formula & case & functional & remark & result \\
\hline
GaN(0001), with three Cl for every four top Ga atoms & etch step *GaCl + *N + HF(g) + H2O(g) → *GaCl-F + *N-H + H2O(g), where F is shared with Ga and Ga (HF splitting its H-F bond over GaCl and N, with H2O as the proton's relay), at a site where one N atom starts bonded to Ga at 1.93, Ga at 1.94, Ga at 1.95, Ga at 1.98 Å, 1.05 nm² cell & r2SCAN+rVV10 & other bonds change too; the polar slab has an unscreened field & zero-point correction to the co-adsorption energy of both molecules before reaction 0.17 eV \\
(110) surface of silicon with every outermost atom terminated by a single hydrogen atom & etch step (*Si)(*SiH)2SiH + H2O(g) + H2O(g) → (*SiH)2SiH(OH) + *SiH + H2O(g) (H2O breaking the Si-Si back bond, with a second H2O as the proton's relay), 1.25 nm² surface cell & r2SCAN+rVV10 & - & zero-point correction to the co-adsorption energy of both molecules before reaction 0.12 eV; zero-point correction to the reaction energy (from the separated reactants to the separated products) -0.01 eV \\
amorphous SiO2 with 4.1 OH per nm² & etch step (*O)2SiF2 + HF(g) + NH3(g) → (*O)SiF3 + *OH + NH3(g) (HF breaking the Si-O back bond, with NH3 as the proton's relay; once the site has reacted with 1 HF), at a site where one Si atom starts bonded to F at 1.57, F at 1.58, O at 1.59, O at 1.61 Å, 1.45 nm² cell & r2SCAN+rVV10 & a proton is already shared or passed in the adsorbed state; one patch of a glass that a learned potential made; one site of one small amorphous model; the surface is metastable, as it has a lower form & zero-point correction to the co-adsorption energy of both molecules before reaction 0.17 eV \\